Task: estimate the PBEsol result for ZnAsSe in No. 164.
Answer: C11 82.71 GPa, C12 41.20 GPa, C13 9.60 GPa, C33 21.43 GPa and C44 -3.20 GPa

Task: estimate the PET-OMAD-S (machine-learned potential) result for AgNb2 in No. 139 (remark: doubtful: the cell is unstable against strain in DFT).
Answer: C11 264.4 GPa, C12 90.38 GPa, C13 125.2 GPa, C33 208.5 GPa and C44 66.49 GPa

Task: estimate the SevenNet-0 (machine-learned potential) result for CoAg2Br4 in No. 121.
Answer: C11 7.62 GPa, C12 1.45 GPa, C13 10.68 GPa, C33 19.51 GPa, C44 5.84 GPa and maximum zone-centre phonon frequency ω_max of the modelled cell 204.5 cm⁻¹

Task: estimate the MACE-MPA-0 (machine-learned potential) result for SnAuPd2 in No. 225.
Answer: C11 111.4 GPa, C12 118.7 GPa and C44 38.43 GPa

Q: What does GFN1-xTB (tight binding) give for Ti5MoN6 in No. 123?
A: The C11 is 323.3 GPa, the C12 is 191.7 GPa, the C13 is 143.6 GPa, the C33 is 352.4 GPa and the C44 is -111.8 GPa.

Task: estimate the PBEsol result for Ru3Nb5 in No. 123 (remark: doubtful: the cell is unstable against strain in DFT).
Answer: C11 245.1 GPa, C12 271.0 GPa, C13 198.4 GPa, C33 303.8 GPa and C44 69.83 GPa

Task: estimate the PBEsol result for CoCuP in No. 129 (remark: doubtful: the cell is unstable against strain in DFT).
Answer: C11 243.7 GPa, C12 148.0 GPa, C13 141.5 GPa, C33 340.2 GPa and C44 -18.26 GPa

Task: estimate the SevenNet-0 (machine-learned potential) result for BiAgMg in No. 186.
Answer: C11 53.13 GPa, C12 58.79 GPa, C13 41.94 GPa, C33 47.09 GPa and C44 5.41 GPa

Q: What does MACE-MPA-0 (machine-learned potential) give for AlGa5N4As2 in No. 156?
A: The C11 is 80.69 GPa, the C12 is 50.39 GPa, the C13 is 31.68 GPa, the C33 is 84.32 GPa and the C44 is -35.24 GPa.

Task: estimate the MACE-MPA-0 (machine-learned potential) result for Hf2Ti2As in P-3m1.
Answer: C11 105.4 GPa, C12 95.23 GPa, C13 92.39 GPa, C33 156.1 GPa and C44 43.93 GPa

Q: What does PET-OMAD-S (machine-learned potential) give for Li2KSeCl in No. 107 (remark: doubtful: the cell is unstable against strain in DFT)?
A: The C11 is 48.64 GPa, the C12 is 4.70 GPa, the C13 is 8.57 GPa, the C33 is 28.76 GPa and the C44 is -1.92 GPa.

Task: estimate the PBEsol result for GaAgCa2Te4 in No. 121 (remark: doubtful: the cell is unstable against strain in DFT).
Answer: C11 35.63 GPa, C12 32.49 GPa, C13 31.80 GPa, C33 52.39 GPa and C44 -5.92 GPa